Simulation summary

With r2SCAN+rVV10, we obtain for LiGdHg7Zn7Se8S8 (Cm, monoclinic) (remark: the magnetic order is undecided) a largest atomic magnetic moment of 6.96 μB.
Calculations on ZnFe2(SeO4)4 (P-1, triclinic) with r2SCAN+U (remark: the magnetic order is undecided) yield a largest atomic magnetic moment of 4.03 μB, a magnetisation μ0M of 0.11 T and a FM stabilisation energy against the most favourable competing order of -2 meV per magnetic atom.
Calculations on Hf2Mn4Si5 (Ibam, orthorhombic) with r2SCAN yield a largest atomic magnetic moment of 2.74 μB, a magnetisation μ0M of 0.00 T, a spin polarization ratio at the Fermi energy (absolute value) of 0.00 % and a FM stabilisation energy against the most favourable competing order of -90 meV per magnetic atom.
With r2SCAN, we obtain for TlTiTe2 (P6_3/mmc, hexagonal) (remark: the magnetic order is undecided) a largest atomic magnetic moment of 0.95 μB, a magnetisation μ0M of 0.10 T, a spin polarization ratio at the Fermi energy (absolute value) of 99 % and a FM stabilisation energy against the most favourable competing order of 5 meV per magnetic atom.
With r2SCAN, we obtain for UNbC2 (R-3m, rhombohedral) a largest atomic magnetic moment of 1.14 μB, a magnetisation μ0M of 0.00 T, a spin polarization ratio at the Fermi energy (absolute value) of 0.00 % and a FM stabilisation energy against the most favourable competing order of -27 meV per magnetic atom.
Calculations on FeCrWO6 (P42nm) with r2SCAN+U yield a largest atomic magnetic moment of 3.97 μB, a magnetisation μ0M of 0.25 T and a FM stabilisation energy against the most favourable competing order of -73 meV per magnetic atom.
With HSE06, we obtain for MnPdTeO6 (P-31c, trigonal) a largest atomic magnetic moment of 4.32 μB, a magnetisation μ0M of 0.00 T and a FM stabilisation energy against the most favourable competing order of -6 meV per magnetic atom.
With r2SCAN, we obtain for Gd3NiAlO7 (P6_3, hexagonal) (remark: the magnetic order is undecided) a largest atomic magnetic moment of 6.87 μB, a magnetisation μ0M of 0.00 T and a FM stabilisation energy against the most favourable competing order of -2 meV per magnetic atom.
With r2SCANh, we obtain for Ag8Cu7Al16RhS32 (P-42m, tetragonal) a largest atomic magnetic moment of 1.26 μB and a magnetisation μ0M of 0.02 T.
Calculations on RbV4O10 (Cmcm, orthorhombic) with r2SCAN (remark: the magnetic order is undecided) yield a largest atomic magnetic moment of 0.24 μB, a magnetisation μ0M of 0.00 T, a spin polarization ratio at the Fermi energy (absolute value) of 0.00 % and a FM stabilisation energy against the most favourable competing order of -1 meV per magnetic atom.
Calculations on Mn3(AsO4)2 (P4332) with r2SCAN+U (remark: the magnetic order is undecided) yield a largest atomic magnetic moment of 4.18 μB, a magnetisation μ0M of 0.00 T and a FM stabilisation energy against the most favourable competing order of -25 meV per magnetic atom.
Calculations on NiRu3Pt3 (Pnma, orthorhombic) with r2SCAN (remark: the magnetic order is undecided) yield a largest atomic magnetic moment of 0.95 μB and a FM stabilisation energy against the most favourable competing order of -3.9 meV per magnetic atom.
Calculations on Ni3SiO5 (C2/m, monoclinic) with r2SCAN+U yield a largest atomic magnetic moment of 1.70 μB, a magnetisation μ0M of 0.00 T and a FM stabilisation energy against the most favourable competing order of -65 meV per magnetic atom.
Calculations on Mg2VO3 (Immm, orthorhombic) with r2SCAN+U yield a largest atomic magnetic moment of 2.18 μB, a magnetisation μ0M of 0.00 T and a FM stabilisation energy against the most favourable competing order of -173 meV per magnetic atom.
Calculations on NbMn6FeAs2 (P4mm, tetragonal) with r2SCAN yield a largest atomic magnetic moment of 3.82 μB, a magnetisation μ0M of 1.19 T, a spin polarization ratio at the Fermi energy (absolute value) of 70 % and a FM stabilisation energy against the most favourable competing order of -76 meV per magnetic atom.
With r2SCAN, we obtain for Zn7Mo15TcO52(PO4) (P1) (remark: the magnetic order is undecided) a largest atomic magnetic moment of 2.10 μB, a magnetisation μ0M of 0.03 T and a FM stabilisation energy against the most favourable competing order of 0.0 meV per magnetic atom.
With r2SCAN+rVV10, we obtain for ScHf2Ge4VSe12 (P312) (remark: the magnetic order is undecided) a largest atomic magnetic moment of 2.05 μB, a magnetisation μ0M of 0.05 T, a spin polarization ratio at the Fermi energy (absolute value) of 74 % and a FM stabilisation energy against the most favourable competing order of 0.0 meV per magnetic atom.
With r2SCAN, we obtain for TlAg8V7F48 (P2_1/m, monoclinic) (remark: the magnetic order is undecided) a largest atomic magnetic moment of 0.53 μB, a magnetisation μ0M of 0.00 T and a FM stabilisation energy against the most favourable competing order of -1 meV per magnetic atom.
Calculations on Mg3Co2Ge (Fd-3m, cubic) with r2SCAN yield a largest atomic magnetic moment of 1.32 μB, a magnetisation μ0M of 0.00 T, a spin polarization ratio at the Fermi energy (absolute value) of 0.00 % and a FM stabilisation energy against the most favourable competing order of -51 meV per magnetic atom.
Calculations on KNi2TiO3(AsO4) (R-3, rhombohedral) with r2SCAN+U yield a largest atomic magnetic moment of 1.72 μB, a magnetisation μ0M of 0.00 T and a FM stabilisation energy against the most favourable competing order of -1 meV per magnetic atom.
With r2SCAN, we obtain for VNiPt2 (I4/mmm, tetragonal) a largest atomic magnetic moment of 1.26 μB, a magnetisation μ0M of 0.00 T, a spin polarization ratio at the Fermi energy (absolute value) of 0.00 % and a FM stabilisation energy against the most favourable competing order of -15 meV per magnetic atom.
Calculations on Ac2Co (Pnma, orthorhombic) with r2SCAN yield a largest atomic magnetic moment of 1.42 μB, a magnetisation μ0M of 0.00 T, a spin polarization ratio at the Fermi energy (absolute value) of 0.00 % and a FM stabilisation energy against the most favourable competing order of -33 meV per magnetic atom.
With r2SCAN, we obtain for Bi2Ni2Co6Sn11Te11 (P-1) (remark: the magnetic order is undecided) a largest atomic magnetic moment of 0.21 μB, a magnetisation μ0M of 0.00 T, a spin polarization ratio at the Fermi energy (absolute value) of 0.00 % and a FM stabilisation energy against the most favourable competing order of -2 meV per magnetic atom.
Calculations on Zr2Fe3Al (R-3m, rhombohedral) with r2SCAN yield a largest atomic magnetic moment of 2.42 μB, a magnetisation μ0M of 0.00 T, a spin polarization ratio at the Fermi energy (absolute value) of 0.00 % and a FM stabilisation energy against the most favourable competing order of -10 meV per magnetic atom.
With r2SCAN, we obtain for Ca2MnVO6 (P2_1/c, monoclinic) a largest atomic magnetic moment of 2.25 μB, a magnetisation μ0M of 0.22 T and a FM stabilisation energy against the most favourable competing order of -24 meV per magnetic atom.
Calculations on Li2FeO2 (Immm, orthorhombic) with r2SCAN+U yield a largest atomic magnetic moment of 3.45 μB, a magnetisation μ0M of 0.00 T and a FM stabilisation energy against the most favourable competing order of -17 meV per magnetic atom.
With BEEF-vdW, we obtain for Sc4Zr2Ti3Al19 (P4/mmm) (remark: the magnetic order is undecided) a largest atomic magnetic moment of 0.25 μB, a magnetisation μ0M of 0.02 T, a spin polarization ratio at the Fermi energy (absolute value) of 4 % and a FM stabilisation energy against the most favourable competing order of 0.0 meV per magnetic atom.
Calculations on NaMn4CoBi4 (C2/m, monoclinic) with r2SCAN yield a largest atomic magnetic moment of 4.01 μB, a magnetisation μ0M of 0.87 T, a spin polarization ratio at the Fermi energy (absolute value) of 9 % and a FM stabilisation energy against the most favourable competing order of 9 meV per magnetic atom.
Calculations on Zr3Co39Ga38 (P4/m, tetragonal) with r2SCAN (remark: the magnetic order is undecided) yield a largest atomic magnetic moment of 0.93 μB, a magnetisation μ0M of 0.08 T, a spin polarization ratio at the Fermi energy (absolute value) of 8 % and a FM stabilisation energy against the most favourable competing order of -26 meV per magnetic atom.
With r2SCAN+U, we obtain for LiCa3Fe12Ti16O48 (Cm, monoclinic) a largest atomic magnetic moment of 3.97 μB, a magnetisation μ0M of 0.21 T and a FM stabilisation energy against the most favourable competing order of -1 meV per magnetic atom.
Calculations on Zr6GeSi (Amm2, orthorhombic) with r2SCAN (remark: the magnetic order is undecided) yield a largest atomic magnetic moment of 0.10 μB, a magnetisation μ0M of 0.05 T and a spin polarization ratio at the Fermi energy (absolute value) of 8 %.
With r2SCAN+U+rVV10, we obtain for CuV2F12 (P-1) (remark: the magnetic order is undecided) a largest atomic magnetic moment of 0.79 μB, a magnetisation μ0M of 0.00 T and a FM stabilisation energy against the most favourable competing order of 0.0 meV per magnetic atom.